Relaxed structures from a DFT study of Sn on C's site at the 30° Shockley partial in C (Fd-3m)

They can include metastable forms and reference structures, such as a clean host or a free molecule. Learned potentials proposed many of the starting structures, and made any amorphous part.

The defect in the dipole's cell (C575Sn), relaxed in r2SCAN:
576
Lattice="13.4648 -12.3769 0.6472 12.7765 12.3769 -0.4994 0 0 10.0687" pbc="T T T"
C 7.857 5.917 -0.176
C 10.809 3.852 -0.057
C 16.615 4.384 -0.074
C 12.254 5.908 -0.053
C 16.605 5.921 -0.087
C 9.329 6.427 -0.11
C 18.045 6.464 -0.142
C 9.343 7.976 -0.092
C 9.398 1.784 -0.024
C 13.754 1.798 0.006
C 10.842 2.31 -0.017
C 15.18 2.318 -0.02
C 15.17 3.861 -0.044
C 12.262 4.367 -0.044
C 13.708 6.422 -0.049
C 13.718 7.962 -0.035
C 10.819 8.483 -0.042
C 15.168 8.474 -0.044
C 10.862 10.024 0.007
C 15.193 10.013 -0.008
C 12.334 10.543 0.032
C 8.114 -0.289 0.133
C 12.39 -0.264 0.084
C 9.505 0.239 0.076
C 8.141 -1.848 0.204
C 18.381 -4.366 0.307
C 6.735 -3.93 0.308
C 6.734 -2.447 0.301
C 5.273 -4.408 0.366
C 19.856 -3.837 0.377
C 19.861 -2.268 0.359
C 3.85 -1.854 0.467
C 21.4 -1.806 0.592
C 3.886 -0.278 0.559
C 2.506 0.252 0.623
C 2.633 1.816 0.742
C 21.546 -0.281 0.812
C 25.884 -0.267 0.763
C 24.466 0.26 0.796
C 20.418 1.752 0.764
C 4.132 2.318 0.804
C 21.748 2.356 0.903
C 4.163 3.864 0.864
C 21.695 3.91 0.986
C 5.644 4.358 0.978
C 7.121 6.443 1.046
C 20.269 0.359 1.136
C 8.605 3.843 1.139
C 18.777 4.485 1.094
C 18.766 5.981 1.079
C 6.025 -0.432 1.201
C 7.182 1.747 1.155
C 15.896 1.805 1.228
C 8.636 2.296 1.187
C 17.308 2.316 1.199
C 12.996 3.854 1.225
C 17.341 3.883 1.179
C 10.068 4.365 1.179
C 14.442 4.371 1.215
C 10.061 5.911 1.169
C 14.434 5.909 1.205
C 11.525 6.423 1.2
C 15.881 6.427 1.185
C 11.539 7.966 1.218
C 15.887 7.959 1.194
C 13.002 8.479 1.235
C 14.564 -0.266 1.332
C 18.918 -0.227 1.293
C 15.987 0.249 1.303
C 11.653 0.251 1.334
C 11.585 1.795 1.267
C 13.024 2.312 1.258
C 13.038 10.021 1.277
C 14.494 10.538 1.279
C 11.763 -10.548 1.377
C 13.216 -10.031 1.385
C 13.244 -8.487 1.428
C 14.705 -7.976 1.446
C 11.789 -4.374 1.45
C 13.233 -3.863 1.44
C 13.195 -2.322 1.407
C 10.287 -1.812 1.417
C 14.634 -1.81 1.399
C 10.224 -0.27 1.36
C 7.346 0.206 1.351
C 10.359 -7.959 1.463
C 10.361 -6.421 1.476
C 14.714 -6.433 1.464
C 11.805 -5.912 1.457
C 16.177 -5.922 1.496
C 16.166 -4.377 1.486
C 8.89 -3.872 1.493
C 17.631 -3.855 1.525
C 8.861 -2.338 1.463
C 17.595 -2.311 1.478
C 6.008 -1.903 1.549
C 19.061 -1.762 1.508
C 19.118 -6.454 1.62
C 7.462 -5.914 1.551
C 7.453 -4.402 1.552
C 20.596 -4.37 1.688
C 4.553 -3.905 1.655
C 4.571 -2.385 1.671
C 22.083 -3.88 1.801
C 4.738 0.217 1.794
C 22.119 -2.341 1.858
C 23.618 -1.83 1.921
C 1.787 -0.271 1.863
C 0.37 0.257 1.899
C 23.738 -0.266 2.04
C 22.342 0.255 2.098
C 4.866 1.767 2.059
C 22.391 1.822 2.18
C 6.385 2.249 2.304
Sn 19.541 2.37 2.32
C 6.385 3.824 2.287
C 20.988 4.496 2.292
C 7.856 5.917 2.342
C 19.515 4.246 2.361
C 7.857 4.354 2.357
C 16.613 4.385 2.445
C 16.606 5.922 2.433
C 9.328 6.428 2.41
C 18.047 6.455 2.39
C 9.342 7.978 2.429
C 18.077 0.217 2.543
C 17.802 1.694 2.511
C 9.39 1.783 2.497
C 13.762 1.798 2.53
C 10.839 2.308 2.502
C 15.188 2.318 2.51
C 10.808 3.851 2.461
C 15.171 3.86 2.475
C 12.262 4.367 2.474
C 12.254 5.908 2.464
C 13.709 6.422 2.469
C 13.72 7.963 2.482
C 10.818 8.483 2.478
C 15.173 8.476 2.473
C 10.858 10.026 2.528
C 15.206 10.017 2.507
C 13.921 -10.552 2.629
C 12.399 -0.262 2.602
C 16.7 -0.309 2.596
C 9.466 0.241 2.607
C 13.828 0.252 2.583
C 12.33 10.543 2.552
C 11.051 -10.026 2.668
C 15.391 -10.036 2.654
C 11.069 -8.482 2.705
C 15.427 -8.493 2.705
C 12.522 -7.971 2.697
C 12.528 -6.43 2.713
C 9.647 -5.889 2.749
C 13.981 -5.92 2.718
C 9.628 -4.369 2.74
C 13.966 -4.381 2.71
C 11.061 -3.856 2.709
C 15.416 -3.871 2.722
C 11.026 -2.321 2.677
C 15.374 -2.338 2.684
C 8.118 -1.83 2.727
C 12.458 -1.805 2.655
C 16.811 -1.825 2.692
C 8.023 -0.298 2.661
C 16.901 -7.989 2.755
C 8.222 -6.387 2.79
C 16.912 -6.439 2.774
C 18.383 -5.927 2.841
C 18.38 -4.366 2.826
C 6.716 -3.889 2.833
C 6.701 -2.347 2.823
C 5.272 -4.404 2.892
C 19.857 -3.837 2.895
C 19.859 -2.27 2.877
C 3.885 -1.853 2.982
C 21.401 -1.799 3.108
C 3.991 -0.298 3.064
C 2.554 0.247 3.122
C 21.577 -0.265 3.324
C 25.875 -0.266 3.288
C 24.457 0.262 3.326
C 2.645 1.811 3.253
C 4.137 2.311 3.316
C 4.166 3.861 3.378
C 20.274 0.372 3.491
C 21.722 2.367 3.547
C 21.687 3.916 3.53
C 5.645 4.357 3.494
C 7.121 6.444 3.563
C 7.16 1.74 3.682
C 8.629 2.29 3.707
C 8.602 3.84 3.658
C 12.996 3.854 3.743
C 17.337 3.88 3.695
C 10.067 4.362 3.697
C 14.441 4.371 3.734
C 18.775 4.482 3.657
C 10.061 5.91 3.686
C 14.433 5.909 3.724
C 18.763 5.981 3.659
C 11.526 6.422 3.717
C 15.879 6.426 3.704
C 11.54 7.965 3.735
C 15.885 7.957 3.714
C 18.946 -0.241 3.823
C 15.981 0.246 3.844
C 11.656 0.251 3.844
C 11.587 1.795 3.783
C 15.888 1.804 3.808
C 13.024 2.312 3.778
C 17.292 2.313 3.762
C 13.003 8.478 3.751
C 13.041 10.021 3.791
C 14.498 10.538 3.792
C 11.76 -10.547 3.904
C 13.214 -10.029 3.903
C 13.243 -8.486 3.946
C 13.194 -2.323 3.928
C 10.289 -1.812 3.93
C 14.632 -1.811 3.921
C 10.231 -0.269 3.868
C 14.56 -0.268 3.863
C 7.269 0.204 3.936
C 20.406 1.73 3.896
C 10.357 -7.96 3.987
C 14.704 -7.975 3.963
C 10.36 -6.422 3.997
C 14.713 -6.432 3.982
C 11.804 -5.913 3.978
C 16.177 -5.922 4.014
C 11.789 -4.375 3.969
C 16.165 -4.377 4.005
C 8.89 -3.872 4.007
C 13.232 -3.863 3.96
C 17.63 -3.856 4.045
C 8.863 -2.339 3.976
C 17.595 -2.313 3.998
C 19.067 -1.766 4.03
C 19.119 -6.453 4.137
C 7.461 -5.913 4.075
C 7.452 -4.402 4.065
C 20.595 -4.366 4.207
C 4.549 -3.908 4.182
C 4.561 -2.392 4.208
C 5.982 -1.9 4.161
C 22.078 -3.872 4.322
C 22.111 -2.323 4.381
C 23.612 -1.824 4.444
C 1.799 -0.271 4.368
C 4.659 0.223 4.377
C 0.382 0.257 4.405
C 5.97 -0.429 4.524
C 23.718 -0.261 4.577
C 22.302 0.282 4.641
C 4.846 1.777 4.587
C 22.43 1.851 4.739
C 6.378 2.26 4.824
C 6.382 3.827 4.805
C 20.963 4.422 4.813
C 19.519 3.911 4.877
C 7.857 4.355 4.875
C 7.857 5.917 4.858
C 9.328 6.428 4.925
C 18.044 6.463 4.919
C 9.343 7.979 4.943
C 9.398 1.784 5.011
C 18.096 1.817 4.996
C 10.842 2.31 5.019
C 15.174 2.315 5.041
C 19.529 2.354 4.955
C 10.809 3.851 4.978
C 15.168 3.86 4.995
C 12.262 4.367 4.991
C 16.612 4.384 4.962
C 12.254 5.908 4.982
C 16.604 5.921 4.952
C 13.708 6.422 4.986
C 13.718 7.961 5
C 10.819 8.483 4.993
C 15.168 8.474 4.991
C 10.862 10.025 5.042
C 15.194 10.012 5.027
C 13.927 -10.552 5.143
C 12.39 -0.265 5.122
C 16.748 -0.256 5.108
C 9.505 0.239 5.111
C 13.819 0.251 5.105
C 18.183 0.277 5.065
C 13.752 1.797 5.057
C 12.336 10.543 5.067
C 11.078 -10.02 5.203
C 15.395 -10.037 5.168
C 11.079 -8.477 5.227
C 15.429 -8.493 5.22
C 12.527 -7.966 5.216
C 12.532 -6.426 5.231
C 13.985 -5.916 5.236
C 13.97 -4.375 5.228
C 11.055 -3.863 5.228
C 15.424 -3.862 5.241
C 11.02 -2.324 5.196
C 15.385 -2.321 5.202
C 8.141 -1.848 5.24
C 12.454 -1.808 5.174
C 16.835 -1.798 5.21
C 8.114 -0.289 5.168
C 16.902 -7.99 5.271
C 8.183 -6.427 5.313
C 16.913 -6.439 5.291
C 9.63 -5.914 5.269
C 9.616 -4.381 5.259
C 18.38 -4.366 5.344
C 6.734 -3.93 5.349
C 6.734 -2.447 5.338
C 18.383 -5.927 5.359
C 5.272 -4.408 5.417
C 19.855 -3.834 5.415
C 19.851 -2.261 5.399
C 3.851 -1.854 5.502
C 21.379 -1.773 5.637
C 3.887 -0.278 5.593
C 2.508 0.253 5.657
C 25.892 -0.266 5.798
C 24.48 0.262 5.835
C 2.636 1.817 5.775
C 4.133 2.318 5.838
C 21.52 -0.216 5.903
C 4.164 3.864 5.898
C 21.686 2.393 6.037
C 21.691 3.917 6.044
C 5.645 4.359 6.012
C 18.782 4.426 6.147
C 18.777 5.946 6.144
C 7.122 6.444 6.08
C 6.025 -0.431 6.236
C 7.181 1.747 6.189
C 20.226 1.92 6.193
C 8.635 2.296 6.221
C 17.362 2.338 6.247
C 8.605 3.843 6.174
C 17.345 3.88 6.207
C 10.068 4.364 6.213
C 10.061 5.911 6.202
C 14.433 5.91 6.242
C 11.525 6.423 6.234
C 15.88 6.426 6.222
C 15.886 7.96 6.23
C 15.995 0.261 6.349
C 11.583 1.794 6.304
C 15.932 1.807 6.292
C 13.021 2.311 6.298
C 12.996 3.854 6.261
C 14.442 4.372 6.252
C 11.539 7.966 6.252
C 13.002 8.478 6.269
C 13.04 10.021 6.311
C 14.496 10.538 6.313
C 11.78 -10.543 6.423
C 13.226 -10.028 6.423
C 13.197 -2.32 6.444
C 14.638 -1.804 6.436
C 10.223 -0.271 6.396
C 14.567 -0.261 6.372
C 18.888 -0.212 6.358
C 7.345 0.206 6.386
C 11.651 0.25 6.37
C 13.249 -8.484 6.463
C 10.36 -7.956 6.503
C 14.708 -7.974 6.48
C 10.358 -6.424 6.513
C 14.716 -6.43 6.499
C 11.804 -5.912 6.494
C 16.179 -5.92 6.531
C 11.789 -4.375 6.485
C 16.168 -4.374 6.522
C 8.886 -3.878 6.53
C 13.234 -3.861 6.476
C 8.86 -2.342 6.499
C 17.597 -2.305 6.516
C 10.285 -1.814 6.452
C 19.056 -1.755 6.549
C 20.215 0.434 6.5
C 7.455 -5.927 6.595
C 7.449 -4.409 6.59
C 17.631 -3.852 6.562
C 6.007 -1.902 6.585
C 19.119 -6.453 6.655
C 20.597 -4.368 6.722
C 4.553 -3.903 6.694
C 4.57 -2.383 6.708
C 22.081 -3.872 6.833
C 4.738 0.218 6.828
C 22.115 -2.325 6.891
C 1.792 -0.271 6.897
C 0.379 0.257 6.932
C 23.619 -1.824 6.953
C 23.752 -0.258 7.071
C 22.368 0.274 7.132
C 4.867 1.768 7.093
C 22.408 1.857 7.227
C 6.385 2.249 7.338
C 6.385 3.824 7.321
C 20.964 4.431 7.323
C 19.505 2.462 7.391
C 19.502 3.95 7.386
C 7.857 4.354 7.391
C 7.857 5.917 7.375
C 9.328 6.428 7.441
C 18.053 6.443 7.423
C 9.388 1.782 7.531
C 18.09 1.85 7.498
C 10.836 2.307 7.537
C 15.202 2.319 7.544
C 10.807 3.85 7.496
C 15.176 3.86 7.51
C 12.261 4.367 7.508
C 16.618 4.384 7.478
C 12.253 5.909 7.498
C 16.608 5.918 7.466
C 13.708 6.423 7.503
C 9.343 7.978 7.459
C 13.72 7.963 7.517
C 10.818 8.483 7.509
C 15.173 8.477 7.507
C 15.206 10.018 7.542
C 12.398 -0.262 7.636
C 16.723 -0.245 7.628
C 9.464 0.241 7.641
C 13.828 0.254 7.618
C 18.119 0.284 7.573
C 13.766 1.799 7.565
C 10.86 10.026 7.558
C 12.332 10.543 7.584
C 13.933 -10.55 7.663
C 11.069 -10.015 7.701
C 15.397 -10.035 7.688
C 11.082 -8.474 7.739
C 15.431 -8.492 7.739
C 12.53 -7.965 7.731
C 12.533 -6.425 7.747
C 13.971 -4.374 7.744
C 11.057 -3.864 7.744
C 11.023 -2.325 7.712
C 15.386 -2.318 7.719
C 12.457 -1.806 7.69
C 16.833 -1.791 7.727
C 8.022 -0.298 7.695
C 16.903 -7.988 7.789
C 8.185 -6.43 7.827
C 16.913 -6.437 7.809
C 9.631 -5.914 7.784
C 13.986 -5.914 7.752
C 9.618 -4.383 7.775
C 15.425 -3.859 7.757
C 8.118 -1.832 7.761
C 18.384 -5.926 7.876
C 5.274 -4.409 7.926
C 18.382 -4.364 7.86
C 6.715 -3.892 7.867
C 19.859 -3.836 7.929
C 6.7 -2.348 7.858
C 19.863 -2.268 7.91
C 3.885 -1.851 8.016
C 21.403 -1.785 8.141
C 3.991 -0.296 8.099
C 2.555 0.248 8.157
C 20.275 0.431 8.206
C 25.883 -0.266 8.32
C 21.597 -0.226 8.347
C 2.647 1.812 8.288
C 24.471 0.262 8.353
C 4.138 2.311 8.351
C 4.167 3.861 8.412
C 20.257 1.916 8.524
C 21.7 2.397 8.507
C 21.698 3.919 8.545
C 5.646 4.357 8.528
C 7.122 6.443 8.596
C 7.159 1.74 8.716
C 8.628 2.29 8.741
C 8.601 3.84 8.692
C 17.347 3.881 8.73
C 10.066 4.363 8.731
C 18.785 4.428 8.667
C 10.061 5.91 8.719
C 18.778 5.947 8.661
C 15.879 6.425 8.737
C 15.885 7.957 8.747
C 18.965 -0.208 8.798
C 11.585 1.795 8.815
C 15.933 1.809 8.806
C 13.023 2.312 8.808
C 17.364 2.34 8.76
C 12.996 3.854 8.776
C 14.443 4.372 8.766
C 14.433 5.909 8.756
C 11.525 6.422 8.751
C 11.539 7.966 8.768
C 13.002 8.478 8.785
C 13.04 10.021 8.825
C 14.498 10.538 8.826
C 11.78 -10.543 8.927
C 13.226 -10.028 8.932
C 10.23 -0.27 8.902
C 14.565 -0.259 8.892
C 11.655 0.251 8.877
C 15.991 0.262 8.867
C 13.249 -8.483 8.978
C 10.363 -7.954 9.015
C 14.708 -7.973 8.997
C 10.36 -6.422 9.028
C 14.717 -6.429 9.016
C 11.805 -5.911 9.01
C 16.18 -5.918 9.048
C 11.789 -4.374 9.002
C 16.17 -4.371 9.038
C 8.887 -3.878 9.04
C 13.234 -3.86 8.993
C 8.861 -2.342 9.009
C 13.197 -2.32 8.96
C 17.606 -2.298 9.029
C 10.287 -1.814 8.963
C 14.637 -1.803 8.953
C 7.269 0.205 8.97
C 7.457 -5.927 9.1
C 7.45 -4.409 9.095
C 17.636 -3.848 9.077
C 19.081 -1.747 9.053
C 19.119 -6.454 9.171
C 20.597 -4.369 9.238
C 4.549 -3.906 9.21
C 4.56 -2.391 9.24
C 5.982 -1.899 9.194
C 22.081 -3.876 9.349
C 22.117 -2.333 9.407
C 1.799 -0.271 9.404
C 4.659 0.224 9.412
C 0.381 0.257 9.439
C 23.615 -1.826 9.472
C 5.97 -0.428 9.558
C 23.72 -0.262 9.591
C 22.304 0.275 9.638
C 4.845 1.777 9.623
C 22.435 1.847 9.706
C 19.552 2.356 9.811
C 6.382 3.827 9.839
C 20.97 4.423 9.831
C 6.378 2.26 9.859
C 19.528 3.912 9.885
C 7.857 4.355 9.909
C 18.112 1.82 9.998
C 16.752 -0.251 10.126
C 13.819 0.252 10.132
C 18.191 0.284 10.067
C 13.927 -10.552 10.177
C 11.081 -10.023 10.197
C 15.395 -10.037 10.204
C 12.529 -7.966 10.247
C 11.021 -2.324 10.229
C 15.387 -2.318 10.233
C 12.454 -1.807 10.206
C 16.838 -1.793 10.238
C 11.082 -8.478 10.251
C 15.429 -8.493 10.255
C 16.902 -7.99 10.305
C 8.186 -6.426 10.34
C 12.533 -6.426 10.263
C 16.913 -6.439 10.325
C 9.631 -5.913 10.3
C 13.986 -5.915 10.269
C 9.617 -4.381 10.291
C 13.972 -4.374 10.26
C 11.055 -3.863 10.26
C 15.425 -3.86 10.273
C 18.383 -5.928 10.392
